Simulation summary

At the MACE-MPA-0 (machine-learned potential) level, Ba2AgB2S6 (C2/m, No. 12) shows a volume of 24.3 Å³/atom.

According to r2SCAN meta-GGA, MnNiSb2 (P-3m1, No. 164) (remark: not the ground state) has a net magnetic moment of 1.04 μB/atom.

According to r2SCAN meta-GGA, r-TiAl2 (+0.75% isotropic strain within the (001) plane) has a lattice constant a of 3.979 Å, a lattice constant c of 24.04 Å, a density of 3.554 g/cm³, a mean distance to the nearest neighbour of 2.730 Å, a shortest distance from Ti to its first shell of neighbours of 2.733 Å and a longest distance from Ti to its first shell of neighbours of 3.010 Å. When unstrained TiAl2 (I41/amd) is measured, the density is 3.512 g/cm³ (X-ray density). When unstrained TiAl2 (r-TiAl2, HfGa2 type, I41/amd) is measured, a = 3.971, c = 24.313 Å.

At the PET-OMat-S (machine-learned potential) level, Ca2Pt2Ga (Immm) shows a bulk modulus of 81 GPa.